Calculated properties

formula & symmetry & case & method & remark & result \\
\hline
Ni$_3$InGa$_3$ & P$\bar{3}$m1, trigonal & - & r²SCAN & - & theoretical band-gap energy 0.0 eV \\
Tm$_5$Ru$_2$ (11$\bar{1}$) surface & C2/c, monoclinic & - & r²SCAN & - & E$_{surf}$ 1.3 J/m² \\
AgPd$_7$O$_{12}$ & P2/m, monoclinic & - & r²SCAN & - & total magnetic moment per atom 0.0 Bohr magnetons per atom \\
RuSi & Pnma & (101) surface & GGA-PBEsol & - & E$_{surf}$ 2.3 J/m² \\
TlSnNb2S4 & P-3m1 & - & r²SCAN+rVV10 & - & mass density 6.40 g/cm3; ΔE vs. competing phases 50 meV/atom; cohesive energy 4.96 eV per atom; total density of states (TDOS) at E$_F$ 0.33 per eV per atom \\
perovskite CdTiO$_3$ & Pnma, orthorhombic & - & HSE06+D3 & - & total magnetic moment per atom 0.0 Bohr magnetons per atom \\
C & Fd-3m & - & a search for surface states (r²SCAN) & may differ on a face or cut of like energy & theoretical extent of unoccupied surface states into the band gap 2.22 eV; theoretical band gap narrowing due to occupied surface states 0.19 eV; theoretical portion of the bandgap spanned by surface states 2.41 eV \\
PbNd6O4(PO4)4 & P-1 & - & HSE & - & ε$_s$ 20 \\
WMo2B2 & P4/mbm & slab: large & RPBE & −1.61 eV on another face & energy of oxygen adsorption with the revised Perdew–Burke–Ernzerhof (RPBE) functional -1.32 eV \\
Be3AlN3 & P63/mmc & - & HSE & - & theoretical smallest direct band-gap energy E$_g$,dir 6.87 eV \\
MgHf3N & P-3m1 & - & r²SCAN & - & mass density 10.45 g/cm3; ΔE vs. competing phases 74 meV/atom; cohesive energy 5.88 eV per atom; total density of states (TDOS) at E$_F$ 0.67 per eV per atom \\
titanite-type CaSi2O5 & C2/c & - & HSE & - & theoretical smallest direct band-gap energy E$_g$,dir 7.27 eV \\